{"formula": "Ba3Pb2O7", "sg": "P42/mnm", "xc": "r²SCAN", "shear modulus [GPa]": 38, "E [GPa]": 101}
{"formula": "Ni-Pb compound NiPb", "sg": "P4/nmm, No. 129", "xc": "r²SCAN", "shear modulus [GPa]": 8, "E [GPa]": 23}
{"formula": "lithium molybdenum oxide LiMoO3", "sg": "P-1, No. 2", "xc": "r2SCAN+rVV10", "shear modulus [GPa]": 43, "E [GPa]": 113}
{"formula": "BaC2O2N2", "sg": "R-3c, No. 167", "xc": "r²SCAN", "shear modulus [GPa]": 12, "E [GPa]": 35}